Simulation summary

r²SCAN+rVV10 predicts that initially bare ZrN(100), after adsorbing 9.5 S per nm² (0.84 nm² cell) (remark: a rebuilt layer, which a real surface needn't reach; the slab may be too thin) has a mean Bader charge before the modification (surface Zr bonded to 2 S of the added atoms) of 1.99 e, a mean Bader charge after the modification (surface Zr bonded to 2 S of the added atoms) of 2.29 e, a mean length of the intact back bonds to N before the modification (surface Zr bonded to 2 S of the added atoms) of 2.293 Å and a mean length of the intact back bonds to N after the modification (surface Zr bonded to 2 S of the added atoms) of 2.259 Å.
r²SCAN gives vacancy-compensated Y-doped Pca2₁ ZrO$_2$, Y on 12.5% of cation sites and vacancies on 3.12% of O sites ((001) film, +2% biaxial strain, Zr$_{28}$Y$_4$O$_{62}$ SQS cell, homogeneous polarization switching with polar and spacer layers interchanged) (remark: not checked against measurements; a more distorted form of the stress-free polar phase is lower) an energy of the reversed state relative to the start, with the dopants left in place of 14.3 meV per formula unit and a spontaneous polarization (half the charge switched along c) of 35.6 μC/cm².
PBEsol gives the band of the O-H stretch of OH bonded to Al (2 modes per cell) at the reacting site before the step Al-O-H* + Hf(NMe2)4 → Al-O-Hf(NMe2)3* + HNMe2 (earlier: AlMe3 monomer binds at O-H and loses Me as CH4, then H2O replaces the grafted group's Me with OH, releasing CH4 (twice)) on (101) surface of α-cristobalite SiO$_2$ with 4.9 Q³ silanols/nm² (slab model with a cell area of 1.6 nm²) a mean length of the stretching bonds of 0.967 Å.
PBEsol gives Ni at an Al site of the [1$\bar{1}$0] Σ3 (112) symmetric tilt grain boundary in ordered L1_2 Al$_3$Sc (area per solute atom of 1.64 nm²) (remark: not checked against measurements; the cut leaves faces that lie above the crystal's plain ones) a Rice-Wang change in the work of separation per solute atom (negative if embrittling) (solute left where the cleavage finds it) of 0.62 eV.
r²SCAN on HSE06 geometries gives Sn on In's site next to Zn on In's site in bixbyite In2O3 [Ia-3] (charge +1, spin 1/2, on the In site with 6 O at a mean 2.19 Å and the In site with 6 O at a mean 2.19 Å, about C1 symmetry, nucleus: In with 6 O at 2.12 to 2.26 Å, 2.26 Å from the atom with the most spin) (remark: a lower, rearranged state exists; the isotropic part lacks core polarization) an isotropic ¹¹⁵In hyperfine coupling a of -58.6 MHz and an axial ¹¹⁵In hyperfine coupling b (A∥ = a + 2b) of -2.31 MHz.
r²SCAN predicts that an O atom (bonded to 3 Ga and 1 Zn at 1.89 to 2.08 Å) in amorphous gallium-zinc oxide (2:1 Ga:Zn) (no defects, quench #5) (remark: such values missed their lab check; a learned potential made the glass) has a quadrupole coupling C_Q of ¹⁷O of -1.73 MHz and a field-gradient asymmetry η of 0.83.
optB86b-vdW on r²SCAN geometries gives vacancy-mediated palladium diffusion in OsAl [Pm$\bar{3}$m, No. 221] (on the Al sublattice, in a pair with one Al vacancy) (remark: not checked against measurements; a lower, disordered structure isn't counted; in the lowest pair an atom of Os has filled the Al vacancy and left its own site empty) a solute-vacancy binding energy (positive if they attract) of 0.47 eV.
CCSD(T)//ωB97X-D3(BJ) predicts that dissociative electron ionisation of an isolated Hf(GeH$_3$)Cl$_3$ molecule into HfCl$_3$⁺, neutral GeH$_3$ and 2 outgoing electrons (remark: not checked against measurements) has a thermochemical threshold energy at 0 K of 10.46 eV.
r²SCAN gives the (10$\bar{1}$1) surface plane of LiTaO$_3$ [R3c, No. 161] (LiNbO$_3$-type structure, 16.9 Å slab relaxed in a 1×1 surface cell, corrugated cut interlocking by 0.60 Å, O-terminated on both faces, on one face, O atom 2.00 Å below the outermost atom) (remark: may depend on the slab's thickness; the slab may have begun to change phase, so it may depend on the thickness) an outward displacement from the bulk site of 0.07 Å, a lateral displacement from the bulk site of 0.26 Å, a Bader charge of -1.24 e and a shortest O-Ta distance of 1.871 Å.
HSE06-D3(BJ)//r²SCAN+rVV10 predicts that a neutral P atom on C's site in H-terminated (110) face of diamond (1.07 nm² simulation cell) (remark: r2SCAN+rVV10 missed its lab check; a carrier lies partly on the slab's underside; its electronic state is in doubt) has a segregation energy from the fifth atomic layer to the top atomic layer (negative if favourable) of -1.72 eV, a segregation energy from the fifth atomic layer to the second atomic layer (negative if favourable) of -0.47 eV, a segregation energy from the fifth atomic layer to the third atomic layer (negative if favourable) of -0.13 eV, a segregation energy from the fifth atomic layer to the fourth atomic layer (negative if favourable) of -0.03 eV and a segregation energy from the fifth atomic layer to the top atomic layer, with that site's H gone to the gas as ½ H2 (negative if favourable) of -3.18 eV.
r²SCAN predicts that the silicon-vacancy pair ($\mathrm{Si_{As}}$–$\mathrm{V_{As}}$) in zinc-blende GaAs [F$\bar{4}$3m, No. 216] (charge +2, Cs symmetry, local vibrational mode: the 2nd highest of 3) has a share of the mode's kinetic energy (on the defect's Si) of 0.80, a share of the mode's kinetic energy (on a Ga 2.36 Å from the defect's Si, the higher in share of 2 such) of 0.10, a share of the mode's kinetic energy (on a Ga 2.36 Å from the defect's Si, the lower in share of 2 such) of 0.10 and an angle of the motion from a ⟨110⟩ direction (for the defect's Si) of 0 degrees.
PBEsol predicts that hexagonal Laves phase YOs$_2$ (remark: not checked against measurements; the lattice has imaginary phonons at 295 K in one or more functionals) has a Fermi surface area summed over both spins of 31.2 Å⁻², a mean Fermi velocity of 3.51 ×10⁵ m/s and a density of states at the Fermi level of 1.11 states/(eV atom).
ωB97M-V/SMD//B3LYP-D4 gives the first saddle point along the reaction coordinate for In–P cleavage by OH⁻ in water (InP modeled as an In(OH)$_2$(H$_2$O)-PH$_2$ cluster) (1 further explicit water, etchant at 1 mol/L, hydrolysis; at this point: In-P breaks) a In-P Wiberg bond order (bond to the leaving group) of 0.19, an intrinsic atomic orbital charge on the central In of 1.50 e and an intrinsic atomic orbital charge on the leaving P of -0.64 e.
r²SCAN+rVV10 predicts that In-doped rocksalt Zn$_{0.67}$Mg$_{0.33}$O with In on 4.17% of cation sites and charge-compensating cation vacancies on 2.08% (relaxed lattice parameters and positions (zero stress), one Zn$_{29}$Mg$_{16}$In$_2$O$_{48}$ SQS, no configurational averaging) (remark: this method missed its lab check) has an energy relative to the wurtzite phase of -17.9 meV per formula unit.
r²SCAN gives the fluorine-yttrium pair ($\mathrm{F_{O}}$–$\mathrm{Y_{Ge}}$) in α-quartz GeO$_2$ [P3$_1$21, No. 152] (q = 0) (remark: such values missed their lab check) an initial-state O 1s binding-energy shift from the perfect crystal (one atom 2.5 Å from the defect's centre) of -1.46 eV, an initial-state Ge 2p binding-energy shift from the perfect crystal (one atom 2.7 Å from the defect's centre) of 0.82 eV, an initial-state O 1s binding-energy shift from the perfect crystal (one atom 2.7 Å from the defect's centre) of -1.41 eV, an initial-state O 1s binding-energy shift from the perfect crystal (one atom 2.8 Å from the defect's centre) of -1.42 eV, an initial-state O 1s binding-energy shift from the perfect crystal (one atom 2.9 Å from the defect's centre) of 0.35 eV and an initial-state O 1s binding-energy shift from the perfect crystal (one atom 3.1 Å from the defect's centre) of 0.50 eV.
HISS gives As on Si's site near the interface of SiO2 on Si3N4 (1.1 Å into the amorphous SiO2 from interface 2, at a site bonded to 1 N + 3 O) (remark: one site in one model; the same calculation in HSE06 missed its lab check) a transition level above valence band of amorphous Si3N4 (+1/0) of 1.50 eV and a transition level above valence band of amorphous Si3N4 (0/-1) of 1.65 eV.
LAK on r²SCAN geometries predicts that an O atom (bonded to 1 Ga and 3 Zn; 3.04 Å from the defect) at an O vacancy (charge 0; the missing O was bonded to 1 Ga and 3 Zn; nearest metals Ga at 1.4 Å, Zn at 1.7 Å, Zn at 2.0 Å, Zn at 2.3 Å and Zn at 3.4 Å) in amorphous Ga-Zn oxide (Ga:Zn = 1:5) (remark: such values missed their lab check; a learned potential made the glass) has a quadrupole coupling C_Q of ¹⁷O of 2.56 MHz.
HSE06 ΔSCF on r²SCAN geometries predicts that an O atom (neighbours Zn at 1.89 Å (which has 4 O), Zn at 1.92 Å (4 O), Zn at 2.00 Å (4 O), Zn at 2.13 Å (3 O); 3.31 Å from the defect) at an O vacancy (charge 0; the missing O was bonded to 1 Ga and 2 Zn; nearest metals Zn at 1.6 Å, Zn at 1.6 Å, Ga at 1.6 Å, Zn at 3.3 Å and Zn at 3.4 Å) in amorphous gallium-zinc oxide (1:2 Ga:Zn) (remark: not checked against measurements; a learned potential made the glass) has a core-level O 1s binding-energy shift (relative to its element's mean in the defect-free film) of -0.20 eV.
r²SCAN+rVV10 gives the band of the antisymmetric C-H stretch of CH2 bonded to C and Ir (one mode per cell) at the reacting site before the step ZnEt* → Zn* + Et* (earlier: ZnEt2 dissociates at its bond to Et) on pristine Ir(111) slab (slab model with a cell area of 1.0 nm²) (remark: noisy force constants) a Cartesian force constant between the bond's two atoms (along the bond) of 29.4 eV/Å².
rev-vdW-DF2 + harmonic transition-state theory gives outward H diffusion at Pd(111) (weakest-bound H, 10.1/nm² coverage (6 per cell), rest still adsorbed on the surface, transfer from the most stable site 0–2.15 Å deep up to the most stable surface site, no tunneling correction) (remark: not checked against measurements) a log10 of the rate constant in s⁻¹ (200 °C) of 11.4, a log10 of the rate constant in s⁻¹ (300 °C) of 11.6 and a log10 of the rate constant in s⁻¹ (400 °C) of 11.8.
ωB97M-V/SMD//B3LYP-D4 gives aqueous hydrolysis of the Si–O bond in the Hf silicate model cluster Si(OH)$_3$-OHf(OH)$_3$ with the assistance of H$_3$PO$_4$ (associative pathway, 3 additional explicit waters, etchant concentration 1 mol/L) (remark: this method missed its lab check; the metal has fewer neighbors than in many solids, so may react far more easily than its film; the metal may hold too few waters; forms with a further bridge, which can be much lower, were left out) a gas-phase electronic part of the Gibbs energy barrier at 25 °C of 174.0 kJ/mol, a continuum solvation part of the Gibbs energy barrier at 25 °C of -108.7 kJ/mol and a zero-point part of the Gibbs energy barrier at 25 °C of 9.8 kJ/mol.
HSE06 on r²SCAN+rVV10 geometries predicts that vacancy-compensated Sc-doped Pca2₁ HfO$_2$, Sc on 6.25% of cation sites and vacancies on 1.56% of O sites (epitaxial constraint: polar phase (001), biaxial strain +2%, orientation of lowest energy for this phase, 1 SQS, Hf$_{30}$Sc$_2$O$_{63}$) (remark: not checked against measurements) has a highest filled level relative to the polar Pca21 film's (aligned at the anions) of -0.01 eV and a lowest empty level relative to the polar Pca21 film's (aligned at the anions) of 0.03 eV.
rev-vdW-DF2 predicts that an ordered monolayer of the thiol C12H23F3S (R-SH → RS* + H*, R = 12,12,12-trifluorododecyl, H* on a surface anion) on clean GaN(10$\bar{1}$0) surface (Γ = 2.43 molecules nm⁻², 2/cell) (remark: this kind of calculation missed its lab check; such changes were mostly too negative) has a change in work function on coating (the step in the vacuum level, with no band bending) of -0.60 eV.
ωB97M-V/SMD//B3LYP-D4 gives the fourth intermediate in the aqueous cleavage of the Si-N bond of Si(NH2)3-N(CH3)SiH3 (a cluster model of SiCN) by HF with H3O⁺ (3 further explicit waters, etchant at 1 mol/L, its parts already together, associative path; at this point: adduct) a Si-N Wiberg bond order (bond to the leaving group) of 0.66 and an intrinsic atomic orbital charge on the leaving N of -1.02 e.